Computed values

According to DFT-r2SCAN, Li3Cu(SO4)2·2H2O in P1 has a STH level depth of 2.24 eV and an E_ST(h⁺) of 1.21 eV. According to DFT-r2SCAN, Sc17TaMo2TcO36 in P1 has a ΔH_f of -3.45 eV per atom. At the DFT-r2SCAN level, MoIrSi in Pnma shows a modulus of rigidity of 136 GPa and an E of 350 GPa. At the DFT-HSE06 level, K8OSe3 in Pm-3m shows a computed minimum direct band gap of 2.57 eV, a density of 2.33 g/cm3 and an energy above the lowest-energy combination of other phases of 54 meV per atom. At the DFT-PBEsol level, a (101)-oriented surface of BaNi2P4 in Cccm (non-spin-polarized) shows a work function Φ of 3.94 eV. At the DFT-r2SCAN level, Cu2HgGeSeS3 in Cm shows a net magnetization of 0.00 Bohr magnetons per atom. At the DFT-r2SCAN level, NaPd2Si2 in I4/mmm shows a B_0 of 101 GPa. At the DFT-r2SCAN level, Lu17Al15O48 in R-3 shows a density of 7.55 g/cm3, an energy above the lowest-energy combination of other phases of 44 meV per atom and a cohesion energy of 6.89 eV per atom. At the r2SCAN+rVV10 level, NaGaSb2 in P21/c shows a net magnetization of 0.00 Bohr magnetons per atom. According to DFT-r2SCAN, UCo2Ni3 in R3m has an atomic volume of 12.9 Å3/atom. According to r2SCAN+rVV10, K2PdAs2 in Cmcm has a density of 4.25 g/cm3, an energy above the lowest-energy combination of other phases of 183 meV per atom, a cohesion energy of 2.91 eV per atom and a density of states at the Fermi level of 0.63 per eV per atom. At the DFT-r2SCAN level, the (010) surface of K2Hf2Se5 in Cmc21 (remark: perhaps lowered by a distortion) shows a surface energy per unit area of 0.38 J/m². At the r2SCAN+U level, Ca3Ni2V(P2O7)3 in P-1 shows a density of 3.57 g/cm3 and an energy above the lowest-energy combination of other phases of 11 meV per atom. According to DFT-r2SCAN, CoPd2Pt2 in R-3m has a net magnetization of 0.70 Bohr magnetons per atom. At the DFT-PBEsol level, LaInSb in P4/nmm shows a ΔH_f of -0.79 eV per atom. At the DFT-r2SCAN level, BaTi10Ga26O5 in I4/mmm shows a net magnetization of 0.00 Bohr magnetons per atom. According to r2SCAN+rVV10, BaW4N6 in Pmm2 has a B_0 of 227 GPa. At the DFT-r2SCAN level, a (013)-oriented surface of PtGa in Pnma shows a work function Φ of 4.48 eV. At the DFT-r2SCAN level, MgWC2 in R-3m shows a density of 8.89 g/cm3, a cohesion energy of 5.99 eV per atom and a density of states at the Fermi level of 0.187 per eV per atom. According to DFT-r2SCAN, Hf3SiO8 in P-43m has a net magnetization of 0.00 Bohr magnetons per atom. According to DFT-r2SCAN, FeCo3Al2 in P-3m1 has a site magnetic moment (max.) of 2.90 μB, a magnetization of 0.88 T, a Fermi-level spin polarization magnitude of 29 % and an energetic preference for ferromagnetism over the lowest-lying alternative ordering of 59 meV per magnetic atom. According to r2SCAN+U, Ca4NdV3O13 in P-3 has an atomic volume of 13.9 Å3/atom. According to DFT-r2SCAN, a (011)-oriented surface of Na8Al6HSi6O26Br in P1 (remark: may be polar) has a surface energy per unit area of 1.22 J/m². At the r2SCAN+rVV10 level, Ba2PdSi3 in Pmm2 shows a density of 5.06 g/cm3, an energy above the lowest-energy combination of other phases of 18 meV per atom, a cohesion energy of 4.53 eV per atom and a density of states at the Fermi level of 0.44 per eV per atom.